- reaction Al(N(CH3)2)2(CH3)* → Al(N(CH3)2)2* + CH3* on Al-terminated D023-ZrAl3(110): RPBE//rev-vdW-DF2 (remark: no saddle was found on the path) E$_a$ along the proposed path (from the adsorbed reactant) 0.43 eV, E$_{max}$ of the proposed path vs. gas-phase reactant -0.88 eV
- loss of cyclo[CCH$_2$CH$_2$CHCHCH$_2$CH$_2$CH] from adsorbed Ir(cyclo[CCH$_2$CH$_2$CHCHCH$_2$CH$_2$CH]), leaving adsorbed Ir and adsorbed cyclo[CCH$_2$CH$_2$CHCHCH$_2$CH$_2$CH], on iridium(211) covered beforehand with 3.7 O per nm², slab area 1.09 × 10⁻¹⁴ cm² per cell: optB88-vdW//rev-vdW-DF2 (remark: the same calculation in rev-vdW-DF2 missed its lab check on clean surfaces' barriers; no saddle, and the path may rise further) E$_a$ along the proposed path (from the adsorbed reactant) 2.67 eV, height of the proposed path's energy maximum above the individually adsorbed products 1.59 eV
- SiH$_2$(CH$_3$)$_2$* dissociation to SiH(CH$_3$)$_2$* + H* at the (0001) surface of cobalt: rev-vdW-DF2 (remark: this method missed its lab check; it probably has a faster way to split; no saddle was found on the path; further bonds break past the saddle) E$_a$ along the proposed path (from the adsorbed reactant) 0.00 eV, E$_{max}$ of the proposed path vs. gas-phase reactant -0.29 eV
- step Mo(acac)3* → Mo(acac)2* + acac* on the (110) face of molybdenum precovered by 1.1 acetylacetonate adsorbates per nm², 1.75 nm² cell, acac: acetylacetonate: rev-vdW-DF2 (remark: this method missed its lab check on clean surfaces' barriers; the layer rearranges into a higher form than its reference, and a lower one may exist; the barrier may be far too high, as the path may not begin at the reactant's lowest pose; close to its periodic image, so may depend on the cell's size; the search may have missed a lower arrangement of the layer; no saddle, and the path may rise further) E$_a$ along the proposed path (from the adsorbed reactant) 0.58 eV
- the reaction TiI4* → TiI3* + I* on Si/Ti-terminated Ti5Si3(0001): r²SCAN+rVV10//rev-vdW-DF2 (remark: the same calculation in rev-vdW-DF2 missed its lab check; run without spin, with rev-vdW-DF2's change with spin added; the program warned about an electronic state; it probably has a faster way to split; no saddle, as the path falls straight to the products; further bonds break past the saddle; the top lies below the separated reactants or products) E$_a$ along the proposed path (from the adsorbed reactant) -0.11 eV, E$_{max}$ of the proposed path vs. gas-phase reactant -3.86 eV